Calculated properties

Within r2SCAN+rVV10, a free-standing (111) film of 5 cation layers cut from polar orthorhombic (Pca21) HfO2 (polar axis c, with 3 NH3 taken up on each face per 45 Å² cell) (remark: not checked against measurements) is found to have a ⟨d(M–NH$_3$)⟩ for NH$_3$ bound to 1 cation on the P− face of 2.37 angstrom, a mean Bader charge on NH$_3$ bonded to 1 cation at the negative polar face of 0.03 e, an average bond length of 2-fold coordinated O at the negative polar surface of 2.04 angstrom, an average Bader charge of O bonded to 2 cations at the negative polar face of -1.30 e, an average bond length of 3-fold coordinated O at the negative polar surface of 2.11 angstrom and an average Bader charge of O bonded to 3 cations at the negative polar face of -1.32 e.